DFT results

[anisotropic Eliashberg theory in r2SCAN] LaMgAg (space group P-62m, no. 189), spin-orbit: if heavy: anisotropic Migdal–Eliashberg critical temperature Tc (r²SCAN, SOC-corrected where applicable) = 2.2 K
[anisotropic Eliashberg theory in r2SCAN] Mg5In2 (space group Ibam, no. 72): anisotropic Migdal–Eliashberg critical temperature Tc (r²SCAN, SOC-corrected where applicable) = 0.1 K
[anisotropic Eliashberg theory in r2SCAN] TbPd2Cu3 (space group P6/mmm, no. 191): anisotropic Migdal–Eliashberg critical temperature Tc (r²SCAN, SOC-corrected where applicable) = 0.0 K
[anisotropic Eliashberg theory in r2SCAN] AlTi3N4 (space group Pm-3m, no. 221): anisotropic Migdal–Eliashberg critical temperature Tc (r²SCAN, SOC-corrected where applicable) = 13.5 K
[anisotropic Eliashberg theory in r2SCAN] MgZr5In3 (space group P63/mcm): anisotropic Migdal–Eliashberg critical temperature Tc (r²SCAN, SOC-corrected where applicable) = 1.6 K
[anisotropic Eliashberg theory in r2SCAN] Al3Ge (space group Pm-3m, no. 221): anisotropic Migdal–Eliashberg critical temperature Tc (r²SCAN, SOC-corrected where applicable) = 8.1 K
[anisotropic Eliashberg theory in r2SCAN] MgRh3H (space group Pm-3m, no. 221): anisotropic Migdal–Eliashberg critical temperature Tc (r²SCAN, SOC-corrected where applicable) = 0.0 K
[anisotropic Eliashberg theory in r2SCAN] Pd2Zn (space group Pnma, no. 62): anisotropic Migdal–Eliashberg critical temperature Tc (r²SCAN, SOC-corrected where applicable) = 0.0 K
[anisotropic Eliashberg theory in r2SCAN] Sc3AsS2 (space group P-3m1, no. 164), spin-orbit: if heavy: anisotropic Migdal–Eliashberg critical temperature Tc (r²SCAN, SOC-corrected where applicable) = 1.8 K
[anisotropic Eliashberg theory in r2SCAN] CaZrAs2 (space group R-3m, no. 166): anisotropic Migdal–Eliashberg critical temperature Tc (r²SCAN, SOC-corrected where applicable) = 0.0 K
[anisotropic Eliashberg theory in r2SCAN] C15b ZrCu5: anisotropic Migdal–Eliashberg critical temperature Tc (r²SCAN, SOC-corrected where applicable) = 1.0 K
[anisotropic Eliashberg theory in r2SCAN] Ba3ZnIn (space group Cmcm): anisotropic Migdal–Eliashberg critical temperature Tc (r²SCAN, SOC-corrected where applicable) = 0.0 K
[anisotropic Eliashberg theory in r2SCAN] Pd3CdH (space group Pm-3m, no. 221): anisotropic Migdal–Eliashberg critical temperature Tc (r²SCAN, SOC-corrected where applicable) = 9.8 K
[anisotropic Eliashberg theory in r2SCAN] strontium subnitride (space group R-3m, no. 166): anisotropic Migdal–Eliashberg critical temperature Tc (r²SCAN, SOC-corrected where applicable) = 0.0 K
[anisotropic Eliashberg theory in r2SCAN] ScZr3O (space group Pm-3m, no. 221): anisotropic Migdal–Eliashberg critical temperature Tc (r²SCAN, SOC-corrected where applicable) = 8.1 K
[anisotropic Eliashberg theory in r2SCAN] ScTi2N2 (space group C2/m), spin-orbit: if heavy: anisotropic Migdal–Eliashberg critical temperature Tc (r²SCAN, SOC-corrected where applicable) = 0.9 K
[anisotropic Eliashberg theory in r2SCAN] Mg3Ni2Ga (space group Fd-3m): anisotropic Migdal–Eliashberg critical temperature Tc (r²SCAN, SOC-corrected where applicable) = 0.0 K
[anisotropic Eliashberg theory in r2SCAN] Sc3Ni2Al4 (space group P-6, no. 174): anisotropic Migdal–Eliashberg critical temperature Tc (r²SCAN, SOC-corrected where applicable) = 0.2 K
[anisotropic Eliashberg theory in r2SCAN] HoCd2 (space group P6/mmm, no. 191): anisotropic Migdal–Eliashberg critical temperature Tc (r²SCAN, SOC-corrected where applicable) = 1.8 K
[anisotropic Eliashberg theory in r2SCAN] GaAl3 (space group Pm-3m): anisotropic Migdal–Eliashberg critical temperature Tc (r²SCAN, SOC-corrected where applicable) = 2.0 K
[anisotropic Eliashberg theory in r2SCAN] Zr2TiC3 (space group Immm, no. 71), spin-orbit: if heavy: anisotropic Migdal–Eliashberg critical temperature Tc (r²SCAN, SOC-corrected where applicable) = 0.0 K
[anisotropic Eliashberg theory in r2SCAN] Sc2TiN3 (space group P-3m1, no. 164), spin-orbit: if heavy: anisotropic Migdal–Eliashberg critical temperature Tc (r²SCAN, SOC-corrected where applicable) = 0.4 K
[anisotropic Eliashberg theory in r2SCAN] Sc6S5 (space group C2/m, no. 12): anisotropic Migdal–Eliashberg critical temperature Tc (r²SCAN, SOC-corrected where applicable) = 0.2 K
[anisotropic Eliashberg theory in r2SCAN] Ca2Rh3Ge (space group R-3m): anisotropic Migdal–Eliashberg critical temperature Tc (r²SCAN, SOC-corrected where applicable) = 0.3 K